According to PET-MAD-S 1.6 (machine-learned potential), Nb_La in La2Cu2O5 [Pbam] (1-in-8 replacement) has a substitution energy of 2.64 eV.